Calculated properties

ordered In0.75Al0.25As (P-43m), substitutional P impurity at the In site (PIn), alloy with an ordered atomic arrangement
functional: HSE06
ZPL energy for hole capture by the +1 charge state: 0.70 eV
structural relaxation energy after a defect of charge +1 captures a hole: 0.23 eV
average phonon energy for hole capture in charge state +1: 24 meV
Huang–Rhys factor (lower bound) for hole capture in the +1 charge state: 9.6
ΔEb (classical, nonradiative hole capture, q = +1): 0.24 eV
Eem (radiative h⁺ capture, initial charge +1): 0.47 eV

4H-CSi, substitutional Ge impurity at the C site (GeC), lattice site of multiplicity 2 and Wyckoff letter b, bonded to 4 Si, bond lengths averaging 1.88 Å
functional: DD-RSH-CAM
ZPL of the conduction-band-to-defect transition (initial charge state +1): 2.77 eV
lattice reorganization energy λ (e⁻ capture, initial q = +1): 0.36 eV
mean phonon energy ħω for electron capture at q = +1: 85 meV
lower limit on the Huang–Rhys factor for electron capture by a center of charge +1: 4.3
classical energy barrier to non-radiative electron capture by the defect in charge state +1: 4.00 eV
Eem (radiative e⁻ capture, initial charge +1): 2.41 eV

MgO, substitutional Sr impurity at the Mg site (SrMg)
functional: r2SCAN with HSE06 band edges + a polaron self-interaction correction
ZPL of the conduction-band-to-defect transition (initial charge state +1): 5.97 eV
lattice reorganization energy λ (e⁻ capture, initial q = +1): 0.85 eV
mean phonon energy ħω for electron capture at q = +1: 71 meV
lower limit on the Huang–Rhys factor for electron capture by a center of charge +1: 12.0
classical energy barrier to non-radiative electron capture by the defect in charge state +1: 7.77 eV
300 K emission peak width (FWHM) for capture of a CBM electron by the +1 charge state: 0.61 eV

monoclinic O2Zr, substitutional Re impurity at the Zr site (ReZr)
functional: DD-RSH-CAM
ZPL energy for hole capture by the 0 charge state: 3.32 eV
structural relaxation energy after a defect of charge 0 captures a hole: 1.43 eV
average phonon energy for hole capture in charge state 0: 63 meV
Huang–Rhys factor (lower bound) for hole capture in the 0 charge state: 22.7
ΔEb (classical, nonradiative hole capture, q = 0): 0.63 eV
Eem (radiative h⁺ capture, initial charge 0): 1.89 eV

ZnInGaO4 (R3m), Ti on In's site
functional: DD-RSH-CAM
remark: this method missed its lab check on levels
ZPL energy for hole capture by the 0 charge state: 3.87 eV
structural relaxation energy after a defect of charge 0 captures a hole: 1.22 eV
average phonon energy for hole capture in charge state 0: 67 meV
Huang–Rhys factor (lower bound) for hole capture in the 0 charge state: 18.2
ΔEb (classical, nonradiative hole capture, q = 0): 1.43 eV
Eem (radiative h⁺ capture, initial charge 0): 2.64 eV

rutile O2Ti, substitutional P impurity at the Ti site (PTi)
functional: DD-RSH-CAM
remark: this method missed its lab check on levels
ZPL energy for hole capture by the 0 charge state: 3.15 eV
structural relaxation energy after a defect of charge 0 captures a hole: 1.01 eV
average phonon energy for hole capture in charge state 0: 79 meV
Huang–Rhys factor (lower bound) for hole capture in the 0 charge state: 12.7
ΔEb (classical, nonradiative hole capture, q = 0): 1.14 eV
Eem (radiative h⁺ capture, initial charge 0): 2.14 eV

alpha-Al2O3 (R-3c), Si on O's site
functional: HSE06
ZPL energy for hole capture by the +3 charge state: 4.35 eV
structural relaxation energy after a defect of charge +3 captures a hole: 1.44 eV
average phonon energy for hole capture in charge state +3: 83 meV
Huang–Rhys factor (lower bound) for hole capture in the +3 charge state: 17.3
ΔEb (classical, nonradiative hole capture, q = +3): 1.47 eV
Eem (radiative h⁺ capture, initial charge +3): 2.91 eV

bixbyite In2O3 (Ia-3), substitutional Ru impurity at the In site (RuIn), 8a site, CN = 6 (O), d_avg = 2.18 Å
functional: DD-RSH-CAM
ZPL energy for hole capture by the +1 charge state: 1.99 eV
structural relaxation energy after a defect of charge +1 captures a hole: 0.82 eV
average phonon energy for hole capture in charge state +1: 67 meV
Huang–Rhys factor (lower bound) for hole capture in the +1 charge state: 12.2
ΔEb (classical, nonradiative hole capture, q = +1): 0.42 eV
Eem (radiative h⁺ capture, initial charge +1): 1.17 eV

2H-MoS2 (P63/mmc), substitutional Cr impurity at the Mo site (CrMo)
functional: HSE06
remark: this method missed its lab check on levels
ZPL energy for hole capture by the -1 charge state: 0.85 eV
structural relaxation energy after a defect of charge -1 captures a hole: 0.15 eV
average phonon energy for hole capture in charge state -1: 28 meV
Huang–Rhys factor (lower bound) for hole capture in the -1 charge state: 5.3
ΔEb (classical, nonradiative hole capture, q = -1): 0.85 eV
Eem (radiative h⁺ capture, initial charge -1): 0.71 eV

wurtzite CdSe (P63mc), substitutional Ru impurity at the Cd site (RuCd)
functional: DD-RSH-CAM
ZPL of the conduction-band-to-defect transition (initial charge state +1): 1.39 eV
lattice reorganization energy λ (e⁻ capture, initial q = +1): 0.24 eV
mean phonon energy ħω for electron capture at q = +1: 22 meV
lower limit on the Huang–Rhys factor for electron capture by a center of charge +1: 10.9
classical energy barrier to non-radiative electron capture by the defect in charge state +1: 1.38 eV
Eem (radiative e⁻ capture, initial charge +1): 1.15 eV

alpha-N4Si3, substitutional P impurity at the N site (PN), 6c Wyckoff site, 3 Si neighbors, mean distance 1.73 Å
functional: r2SCAN with HSE06 band edges
ZPL energy for hole capture by the -2 charge state: 4.82 eV
structural relaxation energy after a defect of charge -2 captures a hole: 1.60 eV
average phonon energy for hole capture in charge state -2: 79 meV
Huang–Rhys factor (lower bound) for hole capture in the -2 charge state: 20.3
ΔEb (classical, nonradiative hole capture, q = -2): 1.63 eV
PL band width W(300 K) for hole capture by the -2 state: 0.88 eV

GaN, Mn in an interstitial position (Mn_i)
functional: r2SCAN with HSE06 band edges
remark: a lower state may be missing
ZPL energy for hole capture by the +1 charge state: 2.41 eV
structural relaxation energy after a defect of charge +1 captures a hole: 1.19 eV
average phonon energy for hole capture in charge state +1: 40 meV
Huang–Rhys factor (lower bound) for hole capture in the +1 charge state: 30.0
ΔEb (classical, nonradiative hole capture, q = +1): 0.31 eV
PL band width W(300 K) for hole capture by the +1 state: 0.64 eV

AlAs, Mo in an interstitial position (Mo_i)
functional: r2SCAN with HSE06 band edges
remark: a lower state may be missing
ZPL of the conduction-band-to-defect transition (initial charge state +1): 1.05 eV
lattice reorganization energy λ (e⁻ capture, initial q = +1): 0.17 eV
mean phonon energy ħω for electron capture at q = +1: 41 meV
lower limit on the Huang–Rhys factor for electron capture by a center of charge +1: 4.3
classical energy barrier to non-radiative electron capture by the defect in charge state +1: 1.10 eV
300 K emission peak width (FWHM) for capture of a CBM electron by the +1 charge state: 0.24 eV

B4C (Cm), interstitial Fe
functional: DD-RSH-CAM
remark: a lower state may be missing; this method missed its lab check on levels
ZPL energy for hole capture by the 0 charge state: 2.64 eV
structural relaxation energy after a defect of charge 0 captures a hole: 0.47 eV
average phonon energy for hole capture in charge state 0: 64 meV
Huang–Rhys factor (lower bound) for hole capture in the 0 charge state: 7.3
ΔEb (classical, nonradiative hole capture, q = 0): 2.49 eV
Eem (radiative h⁺ capture, initial charge 0): 2.17 eV

rhombohedral LiNbO3 (R3c), substitutional F impurity at the O site (FO)
functional: HSE06
remark: this method missed its lab check on levels
ZPL energy for hole capture by the 0 charge state: 4.53 eV
structural relaxation energy after a defect of charge 0 captures a hole: 0.95 eV
average phonon energy for hole capture in charge state 0: 86 meV
Huang–Rhys factor (lower bound) for hole capture in the 0 charge state: 11.1
ΔEb (classical, nonradiative hole capture, q = 0): 3.37 eV
Eem (radiative h⁺ capture, initial charge 0): 3.58 eV

α-NbO2 (I41/a), substitutional H impurity at the O site (HO), 16f site, 3-fold Nb coordination, ⟨d⟩ = 2.04 Å
functional: DD-RSH-CAM
remark: may be too shallow; a charge may not be stable; this method missed its lab check on levels
ZPL energy for hole capture by the 0 charge state: 1.12 eV
structural relaxation energy after a defect of charge 0 captures a hole: 0.54 eV
average phonon energy for hole capture in charge state 0: 67 meV
Huang–Rhys factor (lower bound) for hole capture in the 0 charge state: 8.0
ΔEb (classical, nonradiative hole capture, q = 0): 0.16 eV
Eem (radiative h⁺ capture, initial charge 0): 0.58 eV

ScAl7N8 (Cm), B on N's site, an ordered alloy, on the 2a site with 4 Al neighbours at a mean 1.94 Å
functional: DD-RSH-CAM
ZPL energy for hole capture by the -1 charge state: 3.23 eV
structural relaxation energy after a defect of charge -1 captures a hole: 0.74 eV
average phonon energy for hole capture in charge state -1: 72 meV
Huang–Rhys factor (lower bound) for hole capture in the -1 charge state: 10.2
ΔEb (classical, nonradiative hole capture, q = -1): 2.11 eV
Eem (radiative h⁺ capture, initial charge -1): 2.50 eV

N2OSi2 (Cmc21), Pd in an interstitial position (Pd_i)
functional: HSE06
remark: a lower state may be missing; this method missed its lab check on levels
ZPL of the conduction-band-to-defect transition (initial charge state +1): 4.09 eV
lattice reorganization energy λ (e⁻ capture, initial q = +1): 1.16 eV
mean phonon energy ħω for electron capture at q = +1: 68 meV
classical energy barrier to non-radiative electron capture by the defect in charge state +1: 1.86 eV
Eem (radiative e⁻ capture, initial charge +1): 2.93 eV
300 K emission peak width (FWHM) for capture of a CBM electron by the +1 charge state: 0.71 eV

alpha-GeSe (Pnma), substitutional Ti impurity at the Ge site (TiGe)
functional: HSE06
remark: this method missed its lab check on levels
ZPL of the conduction-band-to-defect transition (initial charge state +1): 0.80 eV

TeZn, substitutional Hf impurity at the Zn site (HfZn)
functional: DD-RSH-CAM
ZPL of the conduction-band-to-defect transition (initial charge state +2): 1.66 eV
lattice reorganization energy λ (e⁻ capture, initial q = +2): 0.18 eV
mean phonon energy ħω for electron capture at q = +2: 21 meV
lower limit on the Huang–Rhys factor for electron capture by a center of charge +2: 8.6
classical energy barrier to non-radiative electron capture by the defect in charge state +2: 3.08 eV
Eem (radiative e⁻ capture, initial charge +2): 1.49 eV

hafnon (HfO4Si), substitutional Zr impurity at the Hf site (ZrHf)
functional: DD-RSH-CAM
ZPL energy for hole capture by the -1 charge state: 7.47 eV
structural relaxation energy after a defect of charge -1 captures a hole: 1.00 eV
average phonon energy for hole capture in charge state -1: 94 meV
Huang–Rhys factor (lower bound) for hole capture in the -1 charge state: 10.5
ΔEb (classical, nonradiative hole capture, q = -1): 10.55 eV
Eem (radiative h⁺ capture, initial charge -1): 6.48 eV

ordered Ge0.25Si0.75 (P-4m2), substitutional N impurity at the Ge site (NGe), alloy with an ordered atomic arrangement
functional: r2SCAN with HSE06 band edges
remark: this method missed its lab check on levels
ZPL of the conduction-band-to-defect transition (initial charge state +1): 0.69 eV
lattice reorganization energy λ (e⁻ capture, initial q = +1): 0.45 eV
mean phonon energy ħω for electron capture at q = +1: 14 meV
lower limit on the Huang–Rhys factor for electron capture by a center of charge +1: 32.8
classical energy barrier to non-radiative electron capture by the defect in charge state +1: 0.03 eV

CuAu-ordered Ga0.5Al0.5As, substitutional P impurity at the Al site (PAl), alloy with an ordered atomic arrangement
functional: DD-RSH-CAM
ZPL energy for hole capture by the 0 charge state: 1.14 eV
structural relaxation energy after a defect of charge 0 captures a hole: 1.10 eV
average phonon energy for hole capture in charge state 0: 7 meV
Huang–Rhys factor (lower bound) for hole capture in the 0 charge state: 151.0
ΔEb (classical, nonradiative hole capture, q = 0): 0.00 eV

2H-WS2 (P63/mmc), H on S's site
functional: r2SCAN+rVV10 with HSE06 band edges
remark: this method missed its lab check on levels
ZPL energy for hole capture by the -1 charge state: 1.03 eV
structural relaxation energy after a defect of charge -1 captures a hole: 0.16 eV
average phonon energy for hole capture in charge state -1: 56 meV
ΔEb (classical, nonradiative hole capture, q = -1): 1.23 eV
PL band width W(300 K) for hole capture by the -1 state: 0.25 eV